First-principles data

- HfO2Ti in P321, trigonal: PBEsol computed band gap Eg 0.00 eV